Al2MgSe2S2 in C2, no. 5 was studied in hybrid DFT (HSE06), where its heat of formation equals -1.21 eV per atom.
Within HSE12s, WSc13Si14 in C2, no. 5 is found to have a density of electronic states g(E) within roughly 0.4 eV on either side of the Fermi level of 0.404 states/eV per atom.
Within DFT (r2SCAN), AlZr3O in Cmcm, no. 63 is found to have an a of 3.391 Å, a unit-cell edge length b of 11.43 Å and a unit cell dimension c of 8.899 Å.
Within hybrid DFT (HSE06), Al2Zn2Ce in I4/mmm, no. 139 is found to have a density of electronic states g(E) within roughly 0.2 eV on either side of the Fermi level of 0.232 states/eV per atom, a spin polarization ratio near the Fermi energy of -2.57 % and a maximum atom-resolved spin moment of 0.984 μB.